[scalar-relativistic Hartree-Fock] isolated neutral Ar–Xe diatomic system, collision: head-on, energy: CM frame, electronic state: lowest found (remark: the same calculation in r2SCAN missed its lab check on noble gases' repulsion below 80 eV): distance of closest approach at 1000 eV = 0.604 angstrom, distance of closest approach at 3000 eV = 0.4072 angstrom